crystal	space group	functional	E_form [eV atom⁻¹]
SnB6	P-3m1	r2SCAN	0.08